Simulation summary

At the harmonic transition-state theory on RPBE//rev-vdW-DF2 level, the reaction Ti(CH3)2Cp2* → Ti(cyclo[CCHCHCHCH])(CH3)2(Cp)* + H* on Si-terminated TiSi(210) (axes b < c < a) shows a log10 of the reverse reaction rate per site in s⁻¹ at unit coverages and 300 °C of 4.9 and a log₁₀ of the surface reaction probability per collision from the gas phase at 300 °C of -18.0.